Simulation summary

Y4SnBiSe2 (P2/m) by r2SCAN+rVV10 → 4d orbital population per Y atom (occupied states) 2.0, normalized first moment of the occupied Y 4d projected density of states about E_F -3.07 eV, 5s orbital population per Sn atom (occupied states) 1.3, normalized first moment of the occupied Sn 5s projected density of states about E_F -7.51 eV, 5p orbital population per Sn atom (occupied states) 3.2, normalized first moment of the occupied Sn 5p projected density of states about E_F -1.84 eV
Sb(TeO3)Cl (Pnma) by r2SCAN+rVV10 → 5p orbital population per Te atom (occupied states) 1.9, DOS-weighted average of E − E_VBM over occupied Te 5p states -4.47 eV, 3p orbital population per Cl atom (occupied states) 5.6, DOS-weighted average of E − E_VBM over occupied Cl 3p states -1.10 eV, 2p orbital population per O atom (occupied states) 5.0, DOS-weighted average of E − E_VBM over occupied O 2p states -3.09 eV
Sc2HfGa (P4/mmm) by r2SCAN → 4p orbital population per Ga atom (occupied states) 2.5, normalized first moment of the occupied Ga 4p projected density of states about E_F -2.40 eV
La2PdPt4Sb3 (P-4m2) by r2SCAN → 5d orbital population per Pt atom (occupied states) 9.1, normalized first moment of the occupied Pt 5d projected density of states about E_F -3.57 eV, 5s orbital population per Sb atom (occupied states) 1.5, normalized first moment of the occupied Sb 5s projected density of states about E_F -10.40 eV, 5p orbital population per Sb atom (occupied states) 3.4, normalized first moment of the occupied Sb 5p projected density of states about E_F -4.16 eV
Suzuki-phase Na6MgBr8 by r2SCAN+rVV10 → 4p orbital population per Br atom (occupied states) 5.7, DOS-weighted average of E − E_VBM over occupied Br 4p states -0.95 eV
Pr2Tl (Pmmn) by r2SCAN → 5d orbital population per Pr atom (occupied states) 2.2, normalized first moment of the occupied Pr 5d projected density of states about E_F -1.17 eV, 6s orbital population per Tl atom (occupied states) 1.3, normalized first moment of the occupied Tl 6s projected density of states about E_F -6.54 eV, 6p orbital population per Tl atom (occupied states) 2.3, normalized first moment of the occupied Tl 6p projected density of states about E_F -1.29 eV
C17H13NO (P-1) by r2SCAN+rVV10 → 2p orbital population per N atom (occupied states) 3.7, DOS-weighted average of E − E_VBM over occupied N 2p states -6.38 eV
TiNbO4 (P-1) by r2SCAN+U → 3d orbital population per Ti atom (occupied states) 2.1, DOS-weighted average of E − E_VBM over occupied Ti 3d states -3.31 eV, 4d orbital population per Nb atom (occupied states) 2.5, DOS-weighted average of E − E_VBM over occupied Nb 4d states -6.20 eV, 2p orbital population per O atom (occupied states) 4.9, DOS-weighted average of E − E_VBM over occupied O 2p states -4.91 eV
Sr2Ni5Ge4 (C2/m) by r2SCAN → 3d orbital population per Ni atom (occupied states) 8.9, normalized first moment of the occupied Ni 3d projected density of states about E_F -2.11 eV, 4s orbital population per Ge atom (occupied states) 1.6, normalized first moment of the occupied Ge 4s projected density of states about E_F -8.98 eV, 4p orbital population per Ge atom (occupied states) 3.3, normalized first moment of the occupied Ge 4p projected density of states about E_F -3.19 eV
AcRh2Si (Cmcm) by r2SCAN → 3p orbital population per Si atom (occupied states) 2.6, normalized first moment of the occupied Si 3p projected density of states about E_F -3.77 eV
FeCo4 (R-3m) by r2SCAN → 3d orbital population per Fe atom (occupied states) 6.7, normalized first moment of the occupied Fe 3d projected density of states about E_F -3.30 eV, 3d orbital population per Co atom (occupied states) 7.7, normalized first moment of the occupied Co 3d projected density of states about E_F -3.18 eV
Rb3Eu(PO4)2 (P-3m1) by r2SCAN → 4p orbital population per Rb atom (occupied states) 6.0, DOS-weighted average of E − E_VBM over occupied Rb 4p states -9.20 eV, 5d orbital population per Eu atom (occupied states) 1.3, DOS-weighted average of E − E_VBM over occupied Eu 5d states -3.84 eV, 4f orbital population per Eu atom (occupied states) 6.2, DOS-weighted average of E − E_VBM over occupied Eu 4f states -0.86 eV